Simulation summary

At the rev-vdW-DF2 level, an ordered monolayer of the sulfonic acid C6H6O3S (R-SO3H → RSO3* + H*, R = phenyl, H* on a surface anion) on clean (-111) surface of monoclinic HfO2 (coverage 2.29 molecules nm⁻², 1 per surface cell) shows a mean number of bonds to the surface of 2 per molecule and a mean bond length from the molecule's O to the surface's Hf of 2.21 Å.
At the r²SCAN level, silicon in Fd-3m, no. 227 (stretched along [100] with all other stress components relaxed to a constant 2 GPa hydrostatic tension, stress and strain in excess of their hydrostatic values) shows a true tensile stress (at 15% tensile strain) of 20.3 GPa, a true tensile stress (at 17.5% tensile strain) of 23.0 GPa, a true tensile stress (at 20% tensile strain) of 25.3 GPa, a true tensile stress (at 22.5% tensile strain) of 27.0 GPa, a true tensile stress (at 25% tensile strain) of 28.1 GPa and a true tensile stress (at 27.5% tensile strain) of 28.8 GPa.
According to PBEsol (partly with r2SCAN force constants) + T-matrix and Boltzmann transport, beryllium replacing carbon in 3C-silicon carbide (q = +4, off-site relaxation to a geometry resembling Be_i + neighboring vacancy, w/o free-carrier scattering) (remark: the same calculation in r2SCAN missed its lab check on dopants that give free carriers; the defect's scattering is probably a little low; may not be converged in the phonon mesh; from a small supercell, whose images affect the defect strongly) has a threshold defect concentration (lowering the lattice thermal conductivity at 300 K by 10%) of 3.4e+18 cm⁻³ and a threshold defect concentration (lowering the lattice thermal conductivity at 300 K by 50%) of 6.1e+19 cm⁻³.
At the r²SCAN level, an In atom (neighbours O at 2.05, 2.14, 2.19, 2.22, 2.25 and 2.36 Å; nearest metal Zn at 3.01 Å; 2.95 Å from the defect) at interstitial H (charge +1; as a hydroxyl; nearest metals Zn at 2.4 Å, Zn at 2.6 Å, Zn at 2.9 Å, In at 2.9 Å and In at 3.4 Å) in a-In–Ga–Zn–O with cation ratio In:Ga:Zn = 1:1:2 (remark: not checked against measurements; a learned potential made the glass; without the cell's charged background, about 0.2 eV higher per unit of positive charge; with the core hole its sign may differ) shows an initial-state In 1s binding-energy shift (relative to its element's mean in the defect-free film) of 0.22 eV and an initial-state In 1s binding-energy shift (relative to the same atom without the defect) of 0.47 eV.
At the PBEsol + harmonic transition-state theory on rescaled r2SCAN geometries and vibrations level, nitrogen interstitial migration in copper dialuminide in I4/mcm, no. 140 (parallel to [001], where diffusion is fastest) (remark: not checked against measurements) shows a log10 of the diffusivity in m²/s (100 °C) of -26.7, a log10 of the diffusivity in m²/s (400 °C) of -17.3, a log10 of the diffusivity in m²/s (800 °C) of -13.0, an activation energy of diffusion (Arrhenius slope at 400 °C) of 1.55 eV and a log10 of the diffusion prefactor D0 in m²/s (400 °C) of -5.7.
According to r2SCAN+rVV10, SiMe3F adsorbed on amorphous SiO2 with 4.1 OH per nm² (molecular adsorbate, areal density 0.69 nm⁻²) (remark: this method missed its lab check; one small patch, and a learned potential made the glass; the surface is metastable, as it has a lower form) has an adsorption energy (negative if bound) of -0.85 eV.
According to HSE06-D3(BJ)//r2SCAN+rVV10, the reaction [C5H7O2]* + Ru(tmm)(CO)3 → [C5H7O2]Ru(tmm)(CO)2* + CO (Ru(tmm)(CO)3 = tricarbonyl(trimethylenemethane)ruthenium) at a full inhibitor layer of acetylacetone (enol) (bound by Hacac + OH* → C5H7O2* + H2O; 2.0 per nm²) on amorphous TiO2 with 4.1 OH per 100 Å² of surface (cell footprint 1.46 nm²) (remark: not checked against measurements; one patch of a glass that a learned potential made) has a transition-state energy (relative to the separated reactants) of 0.92 eV, an activation barrier (from the adsorbed state) of 1.86 eV, a reaction energy (from the separated reactants to the adsorbed products) of 0.80 eV and a reaction energy (from the separated reactants to the separated products) of 0.99 eV.
At the HSE06 on r2SCAN geometries level, an In atom (bonded to 6 O; 3.50 Å from the defect) at interstitial H (charge -1; as H on metal; nearest metals Zn at 1.6 Å, Zn at 1.8 Å, Ga at 2.6 Å, Zn at 2.7 Å and In at 3.2 Å) in amorphous InGaZnO4 (remark: such values missed their lab check, which had only other elements; a learned potential made the glass; usually not the lowest form at this charge) shows a quadrupole coupling C_Q of ¹¹⁵In of -126 MHz.
According to vdW-DF2, GaMe3 adsorbed on bare cubic TaN(100), distorted (molecular adsorbate, areal density 0.65 nm⁻²) (remark: the same calculation in r2SCAN+rVV10 missed its lab check; the thin slab distorts; the surface is metastable, as it has a lower form) has an adsorption energy (negative if bound) of -0.60 eV.
According to PBEsol, the Si-rich antiphase boundary on (0 0 1) with displacement vector 1/3[0 0 1] in C11b MoSi2 (remark: not checked against measurements) has an antiphase boundary energy (at the chemical potential of elemental Si) of 2.663 J/m².
According to ωB97M-V//ωB97X-D3(BJ), the gas-phase dissociation SiMeF3⁻ → SiF3⁻ + CH3 (remark: not checked against measurements; the ion is at best metastable) has a dissociation energy at 0 K of 0.94 eV.
At the r²SCAN level, an O vacancy near the interface of amorphous Al2O3 on amorphous InGaZnO4 (0.4 Å into the amorphous Al2O3 from interface 2, total charge +2, reaction: H in the O vacancy + H on a nearby anion → the vacancy + H2) (remark: one path at one site in one model; not checked against measurements) shows a forward barrier of 1.55 eV, a reverse barrier of 0.08 eV and a reaction energy (final less initial state) of 1.47 eV.
According to r2SCAN+rVV10, N2H4(ads) on a-Al2O3, OH site density 7.2 /nm² (molecular adsorbate, areal density 0.90 nm⁻²) (remark: not checked against measurements; one small patch, and a learned potential made the glass; the surface is metastable, as it has a lower form) has an adsorption energy (negative if bound) of -1.51 eV.
At the ωB97X-D3(BJ) level, gaseous FeOCl2 (name: dichlorooxoiron) shows a zero-point energy of 0.141 eV.
According to r²SCAN, diffusion of nitrogen-site arsenic via nitrogen vacancies in rock salt zirconium nitride (path: the lowest for long-range travel) (remark: a rival form or path lies close; not checked against measurements) has a lowest principal value of the saddle's elastic dipole less the ground state's orientation average (positive if it expands the crystal) of -13.3 eV, a middle principal value of the saddle's elastic dipole less the ground state's orientation average (positive if it expands the crystal) of 1.4 eV and a highest principal value of the saddle's elastic dipole less the ground state's orientation average (positive if it expands the crystal) of 30.2 eV.
According to r²SCAN, an O atom (bonded to 4 In at 2.07 to 2.19 Å) in amorphous In-Ga-Zn oxide (In:Ga:Zn = 10:1:1) (defect-free, quenched sample 1) (remark: such values missed their lab check; a learned potential made the glass) has a quadrupole coupling C_Q of ¹⁷O of -1.93 MHz and a field-gradient asymmetry η of 0.49.
At the r2SCAN on r2SCAN+rVV10 geometries level, an O atom (bonded to C; one of 6 alike) of gaseous dicobalt hexacarbonyl tert-butylacetylene (CCTBA) (isolated molecule) shows a Bader charge of O (ground state) of -1.15 e, a Bader charge of O (with the core hole, counting its charge) of -0.68 e and a range of the initial-state O 1s shifts over the like atoms (highest less lowest) of 0.14 eV.
At the ωB97X-D3(BJ) level, the transition state for the gas-phase addition reaction MoO2F2 + SiH2Cl2 → MoO(SiH2ClO)ClF2 (along the singlet reaction coordinate) shows a Si-Cl distance (breaking bond) of 2.37 Å, a Si-Cl Mayer bond order (breaking bond) of 0.57, a Mo-Cl distance (forming bond) of 2.47 Å, a Mo-Cl Mayer bond order (forming bond) of 0.67, a Si-O distance (forming bond) of 1.84 Å and a Si-O Mayer bond order (forming bond) of 0.64.
According to PBEsol, Mg segregated at the Σ9 (221)[1-10] symmetric tilt grain boundary in fcc Cu (Γ = 1/0.77 atoms/nm²) (remark: the same calculation in r2SCAN missed its lab check) has a segregation energy from a substitutional site in bulk Cu (negative if bound) (most stable site) of -0.36 eV.
At the optB86b-vdW on r2SCAN geometries level, Al migration by the vacancy mechanism in Ta2N in P-31m (on Ta's site, paired with a vacancy of Ta) (remark: the same calculation in r2SCAN missed its lab check) shows an activation energy of diffusion at a fixed vacancy concentration of 3.33 eV.
According to r2SCAN-D4//ωB97X-D3(BJ), the electron-induced heterolysis ScH2(NH2) → ScH2⁺ + NH2⁻ in the gas phase (remark: not checked against measurements; a ground state's spin is unsure) has a thermochemical threshold energy at 0 K of 10.44 eV.
According to scalar-relativistic r2SCAN, a single gas-phase pair of neutral Na and Y atoms (lowest-energy electronic state found) has a highest occupied orbital energy (1.8 Å apart) of -3.19 eV, a highest occupied orbital energy (2 Å apart) of -3.22 eV, a highest occupied orbital energy (2.2 Å apart) of -3.12 eV, a highest occupied orbital energy (2.4 Å apart) of -2.95 eV, a highest occupied orbital energy (2.6 Å apart) of -2.79 eV and a highest occupied orbital energy (2.8 Å apart) of -2.64 eV.
At the HSE06 level, indium replacing arsenic in alpha-arsenic tritelluride (at the 4i position with 6 Te nearest neighbours at 2.87 Å on average) shows a distance from the In atom to its nearest neighbour, Te (charge 0) of 2.87 Å and a displacement of the In atom from the lattice site (charge 0) of 0.07 Å.
According to rev-vdW-DF2, MoF* on O-precovered Mo(110), 6.2 O nm⁻² (1.12 nm² of surface per periodic cell) has a net Bader charge on the adsorbate of 0.27 e, a work function change on adsorption of 0.19 eV and a highest harmonic wavenumber of the adsorbate of 637 cm-1.
At the r²SCAN level, wurtzite AlN with Dy on 4.17% of the cation sites (stress-free, one quasi-random Al46Dy2N48 cell, single domain) (remark: not checked against measurements) shows a piezoelectric constant e33 of 1.51 C/m², a piezoelectric constant e31 of -0.59 C/m², a piezoelectric constant e15 of -0.33 C/m² and a piezoelectric constant e31,f of a clamped film of -1.06 C/m².
At the PBEsol ΔSCF on r2SCAN geometries level, Zr on Ga's site in zinc-blende GaAs in F-43m (charge +1, atom: As with 3 Ga at 2.48 Å and 1 Zr at 2.60 Å, 2.6 Å from the defect) (remark: such values missed their lab check; one k-point can split like atoms by about 0.3 eV) shows a core-level As 3d binding-energy shift (relative to the perfect crystal) of 0.07 eV.
According to r²SCAN, FE-phase HfO2 (Pca21) with [Al] = 6.25% of cation sites, compensating [V_O] = 1.56% of O sites and the dopants filling consecutive cation c-planes one by one (Hf30Al2O63 cell, zero applied stress, homogeneous P reversal with polar → spacer and spacer → polar layer transformation) (remark: not checked against measurements; another path to the same state is lower) has a switching barrier of 53.2 meV per formula unit.
According to PBEsol, wurtzite GaN with Lu on 8.33% of the cation sites ((0001) film at -1% biaxial strain, one quasi-random Ga44Lu4N48 cell, uniform polarization reversal through the layered hexagonal structure) (remark: the same calculation in r2SCAN+rVV10 missed its lab check; real films switch at far lower fields) has an intrinsic coercive field from the path's steepest slope (forward) of 42.5 MV/cm and an intrinsic coercive field from the path's steepest slope (backward) of 42.6 MV/cm.
According to a collision-limit estimate on r2SCAN-D4//PBE0-D3(BJ), the gas-phase reaction SiMe3 → SiMe2 + Me (remark: not checked against measurements) has a log10 of an upper bound on the high-pressure rate constant in s⁻¹ (200 °C) of -12.3, a log10 of an upper bound on the high-pressure rate constant in s⁻¹ (300 °C) of -7.0 and a log10 of an upper bound on the high-pressure rate constant in s⁻¹ (400 °C) of -3.3.
According to RPBE ΔSCF on r2SCAN+rVV10 geometries, a C atom (bonded to H and 2 C, and to 2 W of the surface; one of 2 alike) of intact adsorbed thiophene on W(110) (clean surface) (adsorption density 0.88 nm⁻²) (remark: not checked against measurements; at best metastable, as a reacted form is lower) has a core-level C 1s binding-energy shift (relative to C bonded to H and 2 C in gaseous thiophene, after adding the adsorbate-free surface's work function) of -1.26 eV.
According to RPBE on r2SCAN geometries, Au on Ti's site in amorphous TiN (mean over sites) (remark: not checked against measurements; a learned potential made the glass) has a substitution energy (against bulk Au and bulk Ti) of 3.88 eV.
At the RPBE//rev-vdW-DF2 level, AlH3Cl* + CoCl* -> AlH2Cl* + CoHCl* on Al/Co-terminated CoAl (110) (remark: the program warned about an electronic state) shows an activation barrier from the separately adsorbed reactants of 1.34 eV.